Computed values

We ran TASK on C on O's site near the interface of amorphous Al2O3 on β-Ga2O3(-201) (0.8 Å into the β-Ga2O3 from interface 1) (remark: one site in one model; a metastable level in HSE06; includes a wider rearrangement of the stack; the same calculation in HSE06 missed its lab check) and found that its (+5/+4) charge transition level above the VBM of β-Ga2O3 is 0.97 eV, its (+4/+3) charge transition level above the VBM of β-Ga2O3 is 3.33 eV, its (+3/+2) charge transition level above the VBM of β-Ga2O3 is 2.43 eV and its (+2/+1) charge transition level above the VBM of β-Ga2O3 is 1.52 eV.